Computed values

We ran r2SCAN on BaAl2C2 (space group P-3m1, #164) and found that its density is 4.687 g/cm³, its mean distance to the nearest neighbour is 2.282 Å, its lattice constant a is 3.551 Å, its lattice constant c is 6.987 Å and its mean distance from the Ba site to its 18 nearest neighbours is 3.303 Å. We ran HSE06+D3(BJ) on Hf2SnS2Se4 (space group P3m1, #156) (-2% strain applied along the [11-20] axis) and found that its calculated band gap is 0.71 eV. When AsP3Te6 (space group Pm, #6) is calculated with HSE12s (remark: doubtful: it includes the strain energy of another functional's geometry), the energy of mixing from As2Te3 and P2Te3 in the R-3m structure is -14.64 meV/atom. When Zn4OTeS2 (space group P-42m) is calculated with HSE06, the calculated band gap is 0.97 eV. We ran PET-OMAD-S+D3(BJ) (machine-learned potential) on TiSiC2 (space group P63mc, #186) and found that its shear modulus (Hill average) is 75.46 GPa, its Young's modulus (Hill average) is 199.6 GPa, its elastic constant C11 is 326.7 GPa, its elastic constant C12 is 110.7 GPa, its elastic constant C13 is 129.2 GPa and its elastic constant C33 is 294.0 GPa. When Hg4S2SeTe (space group Cm) is calculated with MACE-MPA-0 (machine-learned potential), the volume is 30.6 Å³/atom. We ran r2SCAN on PbS (space group P21/m, #11) (pressure: 6 GPa) and found that its lattice constant a is 5.624 Å, its lattice constant b is 3.855 Å, its lattice constant c is 9.447 Å, its density is 7.759 g/cm³, its mean distance to the nearest neighbour is 2.693 Å and its shortest distance from S to its first shell of neighbours is 2.667 Å. Measurements on PbS (rock salt, Fm-3m) at ambient pressure find a density of 7.6 g/cm³ (300 K). We ran HSE06 on MgHfZn (space group I4mm, #107) and found that its density of states within about 0.2 eV of the Fermi level is 0.508 states/eV per atom, its mean Fermi velocity is 4.863 10⁵ m/s, its shear modulus (Hill average) is 44.21 GPa, its Young's modulus (Hill average) is 110.1 GPa, its elastic constant C11 is 112.5 GPa and its elastic constant C12 is 56.49 GPa.